{"formula": "lonsdaleite Ge", "case": "(0001) facet, 6.6 Å film, hydrogen-capped", "xc": "HSE03", "ionization energy [eV]": 4.7}
{"formula": "SnPb3Te4", "sg": "Pm-3m", "xc": "MACE-MPA-0 (machine-learned potential)", "Debye temperature ΘD from the average sound velocity [K]": 168.5}
{"formula": "PdAsP", "sg": "Cc, no. 9", "case": "Ag substituting for Pd (AgPd), 25% Ag", "xc": "PBEsol", "calculated gap between the highest occupied and lowest unoccupied levels [eV]": 0.000}
{"formula": "YNi5", "sg": "P6/mmm", "case": "Sr substituting for Y, 1 in 6", "xc": "PBE", "near-Fermi-level density of states (DOS, window half-width ≈ 0.4 eV) [states/eV per atom]": 1.151, "spin polarisation in the vicinity of the Fermi level [%]": -34.35, "net μ_spin per cell [μB]": 9.489, "highest spin moment of any atom [μB]": 0.402}
{"formula": "Sn3Ge4Si5", "sg": "P3m1, no. 156", "case": "neutral Ge-on-Sn antisite (GeSn) (site 3 of 3), 36-atom cell", "xc": "LAK", "calculated gap between the highest occupied and lowest unoccupied levels [eV]": 0.000}
{"formula": "ZrSeF2", "sg": "P4/mmm, no. 123", "case": "neutral Se self-interstitial (Se_i), 32-atom cell", "xc": "PBEsol", "maximum host-atom displacement [Å]": 1.363}
{"formula": "Ag2CO3", "sg": "P2_1/m, no. 11", "case": "(001) facet, 4.9 Å film", "xc": "r2SCAN+D3(BJ)", "ionization energy [eV]": 5.9}
{"formula": "B1 ScS", "case": "(110) facet, 9.1 Å film", "xc": "PBEsol", "E_surf [J/m^2]": 1.2}